Compound; System; Method; Remark; Intrinsic coercive field from the path's steepest slope (forward) [MV/cm]; Intrinsic coercive field from the path's steepest slope (backward) [MV/cm]
polar orthorhombic (Pca21) HfO₂ with Si on 6.25% of the cation sites; (111)-oriented film at +2% epitaxial strain, biaxial, one Hf₃₀Si₂O₆₄ special quasirandom structure, uniform switching through the t-phase; PBEsol; "the same calculation in r2SCAN+rVV10 missed its lab check; the polar phase is strongly distorted; the tetragonal structure is distorted; real films switch at far lower fields"; 35.2; 10.4
polar orthorhombic (Pca21) Hf0.5Zr0.5O2 with Sc on 6.25% of the cation sites and compensating vacancies on 1.56% of the O sites; (111) film at -1% biaxial strain, one quasi-random Hf15Zr15Sc2O63 cell, uniform polarization reversal with oxygen crossing the cation planes, through Pbcm; r²SCAN; "the same calculation in r2SCAN+rVV10 missed its lab check; real films switch at far lower fields"; 17.3; 16.8
polar orthorhombic (Pca21) HfO₂ with Zr on 75% of the cation sites; zero stress, one Zr₂₄Hf₈O₆₄ SQS supercell, coherent switching, oxygen moving across the cation planes, Pbcm pathway; r2SCAN+rVV10; "this method missed its lab check; real films switch at far lower fields"; 14.6; 14.6
polar orthorhombic (Pca21) Hf0.5Zr0.5O2 with Yb on 6.25% of the cation sites and compensating vacancies on 1.56% of the O sites; stress-free, one quasi-random Hf15Zr15Yb2O63 cell, uniform polarization reversal with oxygen crossing the cation planes, through Pbcm; LDA; "the same calculation in r2SCAN+rVV10 missed its lab check; real films switch at far lower fields"; 18.4; 16.5
lanthanum-doped Hf₀.₅Zr₀.₅O₂ in the polar Pca2_1 phase, La on 6.25% of cation sites with compensating V_O on 1.56% of O sites; (111)-oriented film at -2% epitaxial strain, biaxial, one Hf₁₅Zr₁₅La₂O₆₃ special quasirandom structure, uniform switching through the Pbcm phase, oxygen ions passing through the cation planes; r2SCAN+rVV10; "this method missed its lab check; real films switch at far lower fields"; 14.6; 14.5
polar orthorhombic (Pca21) HfO₂ with Te on 6.25% of the cation sites; zero stress, one Hf₃₀Te₂O₆₄ SQS supercell, coherent switching, oxygen moving across the cation planes, Pbcm pathway; r²SCAN; "the same calculation in r2SCAN+rVV10 missed its lab check; real films switch at far lower fields"; 20.0; 20.0
polar orthorhombic (Pca21) Hf₀.₅Zr₀.₅O₂ with La on 6.25% of the cation sites and F on 3.12% of the anion sites; no applied stress, Hf₁₅Zr₁₅La₂O₆₂F₂ quasirandom supercell (one configuration), homogeneous reversal via polar-spacer layer interchange; r²SCAN; "the same calculation in r2SCAN+rVV10 missed its lab check; another path to the same state is lower; real films switch at far lower fields"; 11.0; 5.7
polar orthorhombic (Pca21) HfO2 with Al on 6.25% of the cation sites and F on 3.12% of the anion sites; stress-free, one quasi-random Hf30Al2O62F2 cell, uniform polarization reversal through the tetragonal structure; r²SCAN; "the same calculation in r2SCAN+rVV10 missed its lab check; the tetragonal structure is distorted; real films switch at far lower fields"; 15.7; 17.7
Pca2₁ Hf₀.₅Zr₀.₅O₂ with Gd on 12.5% and Ta on 12.5% of the cation sites; zero stress, one Hf₁₂Zr₁₂Gd₄Ta₄O₆₄ SQS supercell, coherent switching path through the t-phase; PBEsol; "the same calculation in r2SCAN+rVV10 missed its lab check; real films switch at far lower fields"; 9.4; 10.6
polar orthorhombic (Pca21) Hf₀.₅Zr₀.₅O₂ with Ge on 6.25% of the cation sites; (111)-oriented film at +1% epitaxial strain, biaxial, one Hf₁₅Zr₁₅Ge₂O₆₄ special quasirandom structure, uniform switching through the Pbcm phase, oxygen ions passing through the cation planes; r2SCAN+rVV10; "this method missed its lab check; real films switch at far lower fields"; 17.2; 20.0
polar orthorhombic (Pca21) HfO2 with Gd on 6.25% of the cation sites, Si on 3.12% of the cation sites and compensating vacancies on 1.56% of the O sites; stress-free, one quasi-random Hf29Gd2SiO63 cell, uniform polarization reversal through the tetragonal structure; r²SCAN; "the same calculation in r2SCAN+rVV10 missed its lab check; real films switch at far lower fields"; 10.5; 8.2
barium-doped ZrO₂ in the polar Pca2_1 phase, Ba on 9.38% of cation sites with compensating V_O on 4.69% of O sites; zero stress, one Zr₂₉Ba₃O₆₁ SQS supercell, coherent switching, oxygen moving across the cation planes, Pbcm pathway; r²SCAN; "the same calculation in r2SCAN+rVV10 missed its lab check; the polar phase is strongly distorted; includes an atom's hop to another site; real films switch at far lower fields"; 19.5; 13.6